DFT results

crystal  system  functional  remark  out-of-plane IR intensity per cell [km/mol]
α-cristobalite SiO2(101) with 4.9 single silanols per nm²  band of the bend of OH bonded to Si (mixed with the Si-O stretch of OH bonded to Si; motion of the slab's own bonds; the lower in wavenumber of 2 such; 2 modes per cell) at the reacting site before the step O-HfCl3* + glycol → O-HfCl2(OCH2CH2OH)* + HCl (earlier: HfCl4 binds at O-H and loses Cl as HCl), 1.6 nm² cell  GGA-PBEsol  not checked against measurements; less sure, as it couples to atoms that were held  62
Si(001)-(2×1) surface terminated with hydrogen except at the reaction site  band of the symmetric Ge-H stretch of GeH3 bonded to Si (one mode per cell) at the reacting site after the step Ge2H6(g) → GeH3* + GeH3* (at the two atoms of one dimer (bare Si and bare Ge)), A_cell = 2.4 nm²  rev-vdW-DF2  not checked against measurements; the product may have lower forms  6.8
a-Si3N4 with NH2 and NH surface densities of 4.3 and 4.3 nm⁻²  band of the symmetric N-H stretch of NH2 bonded to Si (the higher in wavenumber of 2 such; one mode per cell) at the reacting site after the step N-H* + SiMe3(NMe2) → N-SiMe3* + HNMe2, A_cell = 1.2 nm²  rev-vdW-DF2  not checked against measurements; one small patch, and a learned potential made the glass; the product may have lower forms  1.4